DFT results

Ni2CoCuIn2 (space group P3m1, trigonal) ((0001) in-plane biaxial strain of +1.5%) was studied in SevenNet-l3i5 (machine-learned potential), where its energy relative to the unstrained structure equals 4.929 meV per atom and its mean biaxial stress (tension positive) equals 3.690 GPa.
Within GFN1-xTB (tight binding), Co3Si (space group P6_3/mmc, hexagonal) is found to have a V/N of 10.5 Å^3/atom.
Within SOGGA11, CdHg5SSe5 (space group P3m1, trigonal) is found to have a compression modulus of 35 GPa.
IrSn4 (space group Ccce) (+2% uniaxial strain along [001], other dimensions held) was studied in PET-OMat-S (machine-learned potential), where its energy relative to the unstrained structure equals 3.354 meV per atom and its σ (uniaxial, tension positive) equals 2.136 GPa.